Within DFT (r2SCAN), an In atom (with a share of the trapped electrons; neighbours O at 2.08, 2.10 and 2.23 Å; nearest metal Zn at 2.66 Å; 1.57 Å from the defect) at an O vacancy holding one H (charge -1; as H on metal; the missing O was bonded to 1 In and 3 Zn; nearest metals In at 1.6 Å, In at 1.8 Å, Zn at 2.0 Å, Zn at 3.6 Å and In at 3.9 Å) in a-InGaZnO4 obtained at a quenching rate of 270 K ps⁻¹ (remark: a learned potential made the glass; metals trap two of the electrons, and in HSE06 such forms are almost never as stable as charge +1; includes a lasting rearrangement of the glass) is found to have an additional s electron count in the atom's sphere compared with its defect-free value of 0.17.